Computed values

Within r²SCAN, an O vacancy holding one H in amorphous In-Ga-Zn oxide (In:Ga:Zn = 1:2:1) (charge -1, with H bonded to Zn at 1.64 Å, In at 2.00 Å, and 2.63 Å from the nearest O) (remark: a learned potential made the glass; this method's wavenumbers just missed their lab check) is found to have a highest harmonic wavenumber of H of 1432 cm-1 and a Bader charge of H of -0.43 e. Within r²SCAN, interstitial H in amorphous In2O3 (in cells of 150 atoms) (charge -1, with H bonded to In at 1.82 Å, In at 2.05 Å, and 2.33 Å from the nearest O) (remark: a learned potential made the glass; this method's wavenumbers just missed their lab check) is found to have a highest harmonic wavenumber of H of 1587 cm-1 and a Bader charge of H of -0.45 e. Within r²SCAN, H at an interstitial site in amorphous Sn-Zn oxide (Sn:Zn = 1:2 at. ratio) (Sn–H–Zn bridge in charge state -1, Sn–H 1.82 Å, H–Zn 1.85 Å, min. H···O separation 2.67 Å) (remark: a learned potential made the glass; this method's wavenumbers just missed their lab check) is found to have a highest harmonic wavenumber of H of 1504 cm-1 and a Bader charge of H of -0.43 e. Within r²SCAN, a substitutional H on an O site in amorphous indium tin oxide (In/Sn = 5/1) (Sn–H–In bridge in charge state +1, Sn–H 1.79 Å, H–In 1.82 Å, min. H···O separation 2.42 Å) (remark: a learned potential made the glass; this method's wavenumbers just missed their lab check) is found to have a highest harmonic wavenumber of H of 1979 cm-1 and a Bader charge of H of -0.44 e. an O vacancy holding one H in amorphous In-Al oxide (In:Al = 2:1) (charge -1, with H bonded to Al at 1.98 Å, In at 2.12 Å, In at 2.15 Å, and 2.46 Å from the nearest O) was studied in r²SCAN (remark: a learned potential made the glass; this method's wavenumbers just missed their lab check), where its highest harmonic wavenumber of H equals 1115 cm-1 and its Bader charge of H equals -0.63 e. Within r²SCAN, a substitutional H on an O site in amorphous indium germanium oxide (In/Ge = 5/1) (Ge–H–In bridge in charge state +1, Ge–H 1.55 Å, H–In 2.08 Å, min. H···O separation 2.60 Å) (remark: a learned potential made the glass; this method's wavenumbers just missed their lab check) is found to have a highest harmonic wavenumber of H of 1990 cm-1 and a Bader charge of H of -0.38 e. H at an interstitial site in amorphous In-Sn oxide (In:Sn = 1:1 at. ratio) (charge: -1, H–In bonds: 1.84 Å and 2.01 Å, nearest O to H: 2.35 Å) was studied in r²SCAN (remark: a learned potential made the glass; this method's wavenumbers just missed their lab check), where its highest harmonic wavenumber of H equals 1493 cm-1 and its Bader charge of H equals -0.42 e. a substitutional H on an O site in amorphous indium hafnium oxide (In/Hf = 5/1) (charge: -1, H–In bonds: 1.82 Å and 2.20 Å, nearest O to H: 2.75 Å) was studied in r²SCAN (remark: a learned potential made the glass; this method's wavenumbers just missed their lab check), where its highest harmonic wavenumber of H equals 1397 cm-1 and its Bader charge of H equals -0.46 e. Within r²SCAN, hydrogen interstitial in a-SnO<sub>2</sub> (charge: -1, H–Sn bond: 1.75 Å, nearest O to H: 2.31 Å) (remark: a learned potential made the glass; this method's wavenumbers just missed their lab check) is found to have a highest harmonic wavenumber of H of 1675 cm-1 and a Bader charge of H of -0.34 e. Within r²SCAN, H at an interstitial site in amorphous In-Sc oxide (In:Sc = 5:1 at. ratio) (charge: -1, H–In bonds: 1.80 Å and 2.11 Å, nearest O to H: 2.45 Å) (remark: a learned potential made the glass; this method's wavenumbers just missed their lab check) is found to have a highest harmonic wavenumber of H of 1494 cm-1 and a Bader charge of H of -0.40 e. H at an interstitial site in amorphous In-Ti oxide (In:Ti = 5:1 at. ratio) (charge: -1, H–In bonds: 1.87 Å and 2.08 Å, nearest O to H: 2.43 Å) was studied in r²SCAN (remark: a learned potential made the glass; this method's wavenumbers just missed their lab check), where its highest harmonic wavenumber of H equals 1474 cm-1 and its Bader charge of H equals -0.48 e.